Relaxed structures from a DFT study of the etch step (*O)3Si(OH) + HF(g) + NH3(g) → (*O)3SiF + H2O(g) + NH3(g) (HF replacing OH, with NH3 as the proton's relay) on α-cristobalite SiO2(101) with 4.9 single silanols per nm²

They can include metastable forms and reference structures, such as a clean host or a free molecule. Learned potentials proposed many of the starting structures, and made any amorphous part.

A slab (FH20NO64Si32), relaxed in r2SCAN+rVV10 with the first 40 atoms held:
118
Lattice="12.8567 0 0 -2.0524 12.6918 0 0 0 25" pbc="T T F"
H 7.08 2.814 6
H 3.353 5.987 6
H -0.375 9.16 6
H 8.755 12.333 6
H 1.73 0.184 6.474
H 10.859 3.357 6.474
H 7.132 6.53 6.474
H 3.405 9.703 6.474
O 5.86 1.102 7.332
O 2.133 4.275 7.332
O 11.262 7.448 7.332
O 7.535 10.621 7.332
Si 6.589 2.542 7.355
Si 2.862 5.715 7.355
Si -0.866 8.888 7.355
Si 8.264 12.061 7.355
Si 2.254 0.295 7.843
O 9.267 0.518 7.774
Si 11.383 3.467 7.843
O 5.539 3.691 7.774
Si 7.656 6.64 7.843
O 1.812 6.864 7.774
Si 3.929 9.813 7.843
O 10.941 10.037 7.774
O 0 2.816 7.898
O 9.129 5.989 7.898
O 5.402 9.162 7.898
O 1.675 12.335 7.898
Si 5.232 0.017 8.345
O 2.383 1.84 8.29
Si 1.505 3.19 8.345
O 11.512 5.013 8.29
Si 10.634 6.363 8.345
O 7.785 8.186 8.29
Si 6.907 9.536 8.345
O 4.058 11.358 8.29
O 7.806 2.577 8.414
O 4.078 5.75 8.414
O 0.351 8.923 8.414
O 9.481 12.096 8.414
Si 1.65 8.064 8.849
Si 9.109 1.72 8.854
O 10.408 2.679 8.862
Si 5.378 4.889 8.851
O 6.676 5.852 8.863
O 2.952 9.022 8.866
Si 10.778 11.238 8.851
O -0.772 12.188 8.866
O 5.192 0.642 9.821
O 1.558 3.857 9.81
O 10.688 7.017 9.816
O 6.874 10.192 9.83
O 5.21 4.285 10.34
O 1.471 7.47 10.342
O 10.555 10.667 10.345
O 8.965 1.149 10.36
O 0.242 2.121 11.233
O 9.235 5.345 11.204
Si 4.658 0.484 11.331
Si 0.936 3.583 11.266
Si 10.028 6.753 11.256
O 5.493 8.57 11.336
Si 6.293 9.983 11.322
O 1.889 11.737 11.526
O -0.145 4.739 11.602
O 9.013 7.955 11.6
O 3.622 1.671 11.671
O 5.304 11.169 11.792
Si 9.519 1.381 11.87
Si 5.726 4.508 11.859
Si 1.964 7.652 11.87
O -0.252 10.191 11.942
Si -1.731 10.828 11.852
O 10.996 0.777 12.082
O 7.2 3.896 12.094
O 3.444 7.038 12.103
O 9.619 2.952 12.228
O 5.869 6.093 12.162
O 5.956 0.658 12.269
Si 8.739 4.298 12.342
O 2.1 9.207 12.281
O -1.578 12.38 12.272
Si 12.548 1.097 12.369
O 2.094 3.682 12.385
O 11.19 6.75 12.384
Si 4.987 7.421 12.351
O 7.521 9.98 12.373
Si 1.236 10.575 12.446
Si -0.357 5.871 12.741
Si 8.809 9.083 12.744
Si 3.393 2.808 12.814
O 0.926 6.858 12.827
O 10.115 10.032 12.842
Si 5.113 12.427 12.808
O 8.521 0.606 12.871
O 4.684 3.793 12.858
O -0.082 1.782 13.829
O 8.944 4.992 13.806
O 5.164 7.956 13.896
O 1.275 10.94 14.017
H 0.829 1.768 14.162
O 3.023 2.158 14.238
H 9.84 4.932 14.164
O -0.702 5.164 14.168
H 6.083 8.075 14.18
O 8.418 8.357 14.153
H -0.332 4.287 14.323
H 8.778 7.475 14.3
O 4.678 11.947 14.298
H 1.683 11.813 14.368
H 3.62 1.44 14.588
H 3.834 12.44 14.596
H 3.881 8.897 14.815
H 2.517 9.955 14.821
F 4.509 0.185 14.92
H 4.067 10.55 14.954
N 3.453 9.739 15.227
H 3.39 9.659 16.235

A slab (H16O64Si32), relaxed in r2SCAN+rVV10 with the first 40 atoms held:
112
Lattice="12.8567 0 0 -2.0524 12.6918 0 0 0 25" pbc="T T F"
H 7.08 2.814 6
H 3.353 5.987 6
H -0.375 9.16 6
H 8.755 12.333 6
H 1.73 0.184 6.474
H 10.859 3.357 6.474
H 7.132 6.53 6.474
H 3.405 9.703 6.474
O 5.86 1.102 7.332
O 2.133 4.275 7.332
O 11.262 7.448 7.332
O 7.535 10.621 7.332
Si 6.589 2.542 7.355
Si 2.862 5.715 7.355
Si -0.866 8.888 7.355
Si 8.264 12.061 7.355
Si 2.254 0.295 7.843
O 9.267 0.518 7.774
Si 11.383 3.467 7.843
O 5.539 3.691 7.774
Si 7.656 6.64 7.843
O 1.812 6.864 7.774
Si 3.929 9.813 7.843
O 10.941 10.037 7.774
O 0 2.816 7.898
O 9.129 5.989 7.898
O 5.402 9.162 7.898
O 1.675 12.335 7.898
Si 5.232 0.017 8.345
O 2.383 1.84 8.29
Si 1.505 3.19 8.345
O 11.512 5.013 8.29
Si 10.634 6.363 8.345
O 7.785 8.186 8.29
Si 6.907 9.536 8.345
O 4.058 11.358 8.29
O 7.806 2.577 8.414
O 4.078 5.75 8.414
O 0.351 8.923 8.414
O 9.481 12.096 8.414
Si 9.105 1.719 8.854
O 10.407 2.674 8.864
Si 5.379 4.893 8.852
O 6.68 5.849 8.863
Si 1.65 8.064 8.852
O 2.952 9.021 8.863
Si 10.78 11.238 8.854
O -0.775 12.194 8.864
O 5.24 0.656 9.826
O 1.522 3.83 9.824
O 10.652 7.008 9.822
O 6.924 10.184 9.821
O 1.461 7.481 10.347
O 8.909 1.149 10.354
O 5.196 4.323 10.353
O 10.593 10.665 10.353
O 0.052 2.183 11.248
O 9.193 5.352 11.242
O 5.446 8.538 11.233
Si 4.568 0.435 11.272
Si 0.84 3.598 11.264
Si 9.974 6.771 11.261
Si 6.242 9.949 11.258
O 1.721 11.716 11.269
O 3.566 1.658 11.602
O -0.173 4.813 11.587
O 8.955 7.98 11.588
O 5.231 11.164 11.587
Si 9.378 1.363 11.891
Si 5.66 4.551 11.889
Si 1.927 7.706 11.883
Si 11.054 10.88 11.893
O 10.849 0.753 12.139
O 3.398 7.101 12.146
O 7.128 3.941 12.157
O 5.781 6.12 12.249
O 2.045 9.276 12.233
O -0.333 10.273 12.157
O 9.497 2.929 12.264
O -1.687 12.447 12.262
O 5.734 0.458 12.395
Si 12.394 1.135 12.381
O 1.996 3.626 12.396
Si 8.677 4.313 12.384
O 11.133 6.799 12.39
Si 4.943 7.493 12.373
O 7.4 9.963 12.388
Si 1.215 10.651 12.39
Si 3.329 2.781 12.748
Si -0.402 5.933 12.739
Si 8.722 9.099 12.74
Si 5 12.278 12.742
O 8.324 0.579 12.839
O 4.596 3.782 12.834
O 0.87 6.927 12.831
O 9.992 10.096 12.832
O -0.24 1.814 13.846
O 8.917 4.999 13.844
O 5.176 8.18 13.834
O 1.451 11.289 13.868
H 0.652 1.741 14.208
O 2.983 2.081 14.176
H 9.826 4.962 14.174
O -0.757 5.207 14.154
H 6.082 8.137 14.171
O 8.369 8.371 14.153
H 2.366 11.282 14.181
O 4.643 11.546 14.153
H -0.354 4.351 14.334
H 8.751 7.502 14.318
H 5.018 10.673 14.314
H 3.491 1.312 14.449
